First-principles data

With r²SCAN+rVV10, we obtain for monoclinic AgSnGeTe3 (P21/m, monoclinic) a calculated Eg^SOC of 0.00 eV.

Calculations on hexagonal DyOs2 (P63/mmc, hexagonal) with r2SCAN meta-GGA (remark: 4f levels left out) yield a calculated Eg^SOC of 0.00 eV.

Calculations on tetragonal Hg4Te2SeS (I-42m, tetragonal) with HSE06 hybrid DFT yield a calculated Eg^SOC of 0.00 eV.

With HSE06 hybrid DFT, we obtain for cubic PdSnSe (P213, cubic) a calculated Eg^SOC of 0.00 eV.

With HSE06 hybrid DFT, we obtain for rhombohedral Sc3Zr4TaN8 (R-3m, rhombohedral) a calculated Eg^SOC of 0.00 eV.

Calculations on La4Ge2Bi (I-42d) with r2SCAN meta-GGA yield a calculated Eg^SOC of 0.00 eV.

With r²SCAN+rVV10, we obtain for orthorhombic In2SnBi (Pmmn, orthorhombic) a calculated Eg^SOC of 0.00 eV.

Calculations on rhombohedral Zr4SnSe8 (R-3m, rhombohedral) with r²SCAN+rVV10 yield a calculated Eg^SOC of 0.00 eV.